According to r2SCAN meta-GGA, In2F3 [C2/m] has an average electron effective mass of 0.63 m_0.
According to r2SCAN meta-GGA, CdCsF5Rb2 [Immm] has an average electron effective mass of 0.50 m_0.
At the DFT-LDA level, a sheet of I4LiSc [C2/m] (1L) (remark: doubtful) shows an average electron effective mass of 0.67 m_0.
At the GGA-PBEsol level, YAlNb2O8 [C2] (remark: doubtful: two programs disagree under PBEsol) shows an average electron effective mass of 3.90 m_0.
According to BEEF-vdW, ScGaAl8N10 [Cm] has an average electron effective mass of 0.50 m_0.
According to GGA-PBEsol, Br4F2Rb2V [I4/mmm] (remark: doubtful) has an average electron effective mass of 7.09 m_0.
According to BEEF-vdW, W4S6TeSe [Pm] (remark: doubtful) has an average electron effective mass of 0.60 m_0.
At the GGA-PBEsol level, SrPb2C3O9 [C2] shows an average electron effective mass of 1.18 m_0.
According to HSE06+D3, Ca2Cl2S [P-3m1] has an average electron effective mass of 0.65 m_0.
At the DFT-LDA level, BeCu2I4 [I-42m] shows an average electron effective mass of 0.19 m_0.
At the AK13 level, Ge2Mg2O8Sn [C2/m] shows an average electron effective mass of 0.47 m_0.
According to rev-vdW-DF2, Br2Pb2S [Cmcm] has an average electron effective mass of 0.34 m_0.
At the PBEsol+U level, Al2CuLiSe4 [I-42m] shows an average electron effective mass of 0.18 m_0.
According to r2SCAN meta-GGA, CdPb4S2Te3 [Imm2] has an average electron effective mass of 0.21 m_0.
According to GGA-PBEsol, Ge2In3N8YZn2 [C2] has an average electron effective mass of 0.11 m_0.
According to vdW-DF-C09, Zn2Cd2SSe2Te [Amm2] has an average electron effective mass of 0.09 m_0.
According to r2SCAN meta-GGA, ordered Ba1.5Sr0.5SnO4 [Cm] has an average electron effective mass of 0.39 m_0.
According to r2SCAN meta-GGA, a sheet of ordered Sn0.5Ge0.5SSe [P2_1/m] (3 layers thick) (remark: doubtful) has an average electron effective mass of 0.31 m_0.
According to GGA-PBEsol, Na2O4RbSb [I222] has an average electron effective mass of 0.44 m_0.
According to DFT-LDA, La2PbO5 [Pbam] has an average electron effective mass of 0.30 m_0.
At the GGA-PBEsol level, AuSbS2 [P-1] shows an average electron effective mass of 0.36 m_0.
At the GGA-PBEsol level, Al6As5P [C2] shows an average electron effective mass of 0.30 m_0.
At the r2SCAN+rVV10 level, Cl4NaOTa [C2/m] shows an average electron effective mass of 1.17 m_0.
At the GGA-PBEsol level, HfO4Sn [Cmmm] shows an average electron effective mass of 0.33 m_0.
According to r2SCAN meta-GGA, CdCsF5KRb [Imm2] has an average electron effective mass of 0.52 m_0.
According to GGA-PBEsol, Se3Sr [P-42_1m] has an average electron effective mass of 0.45 m_0.
At the TM level, S6Sn2Te [P-31m] shows an average electron effective mass of 0.61 m_0.
According to GGA-PBEsol, InAl3SbAs3 [P1] has an average electron effective mass of 0.09 m_0.
At the GGA-PBEsol level, ordered Ga0.6Al0.4P0.8Sb0.1As0.1 [Pm] shows an average electron effective mass of 0.17 m_0.
According to GGA-PBEsol, Nb2O8ScY [P2] has an average electron effective mass of 2.06 m_0.
At the r2SCAN meta-GGA level, Ni2V2O7 (nickel pyrovanadate) [C2/m] shows an average electron effective mass of 1.88 m_0.
At the MS1 level, a sheet of Tl2O2ClBr [Pmm2] (3 layers) shows an average electron effective mass of 0.31 m_0.